Computed values

Compound  Symmetry  Case  Method  Largest shift of a host atom [Å]
GeO$_{2}$Sn  P4/nmm  neutral Cu interstitial defect, cell size N$_{atoms}$ = 32  rVV10  0.321